Mo(CO)6 adsorbed on a full inhibitor layer of ethanethiol (bound by EtSH → C2H5S* + ½ H2; 5.0 per nm²) on bare TiN(100) (1.78 nm² cell) was studied in r²SCAN+rVV10 (remark: its electronic state is in doubt), where its minimum O(molecule)–H(inhibitor) distance equals 2.55 Å, its Δz of the precursor's Mo from the undisturbed layer's top heavy atom, positive above it equals 3.0 Å and its adsorbate net charge from Bader analysis equals -0.02 e.
Within r²SCAN+rVV10, dicobalt hexacarbonyl tert-butylacetylene adsorbed on a full inhibitor layer of butanethiol (bound by BuSH → C4H9S* + ½ H2; 5.7 per nm²), less one molecule per cell, on clean (0001) surface of ruthenium (A = 1.57 nm² per cell) is found to have a minimum O(molecule)–H(inhibitor) distance of 2.49 Å and an adsorbate net charge from Bader analysis of -0.25 e.